DFT results

We ran r2SCAN on wurtzite AlN with Ca on 33.3% of the cation sites and Ta on 16.7% of the cation sites (stress-free, one quasi-random Al24Ca16Ta8N48 cell, single domain) (remark: the same calculation in r2SCAN+rVV10 missed its lab check; uncertain, as one strain is very soft; functionals disagree widely) and found that its d33 is 27.8 pm/V.

We ran HSE06 on interstitial C next to interstitial O in diamond cubic Si (Fd-3m) (charge +1, spin 1/2, about Cs symmetry, nucleus: Si with 4 Si at 2.33 to 2.36 Å, 5.15 Å from the atom with the most spin, mean of 2 alike) (remark: sensitive to the k-mesh; the isotropic part lacks core polarization) and found that its Fermi-contact hyperfine coupling a for silicon-29 is -12.3 MHz and its axial spin-dipolar term b of the ²⁹Si A-tensor (A∥ = a_iso + 2b) is -1.98 MHz.

We ran rev-vdW-DF2 on one titanium atom on free-standing monolayer 1H-TaS2 with oxygen in place of one sulfur of the upper face (where it lands from above) and found that its electrons lost by Ti according to Bader charge analysis is 1.40 e, its Hirshfeld moment on Ti is 0.00 μB, its spin moment of the whole cell (N↑ − N↓) is 0 μB, its shortest titanium–oxygen distance is 1.88 angstrom, its shortest titanium–sulfur distance is 2.27 angstrom and its shortest titanium–tantalum distance is 2.79 angstrom.

When single aluminum atom on free-standing monolayer 1H-MoS2 with O in place of both S atoms of one column is calculated with r²SCAN+rVV10 (remark: not checked against measurements), the cross-layer diffusion barrier starting at the landing site is 3.61 eV.